Computed values

- RbNbTe2 (space group P-6m2): DFT (PBEsol) V/N 28.4 Å³ per atom
- Mg2Si (space group Fm-3m), -1% biaxial strain in the (111) plane: N12 ΔE vs. the undeformed cell 1.919 meV per atom, half-trace of the in-plane stress tensor (compression negative) -1.566 GPa